First-principles data

sodium metaphosphate (I41/a, No. 88) (ion: Na, by: vacancy, directions: 1) was studied in r2SCAN (on a learned potential's structures, which DFT didn't relax again where its forces were small, with any size correction from that potential's own relaxations), where its activation energy for sodium migration by the vacancy mechanism along the most favourable path equals 0.45 eV.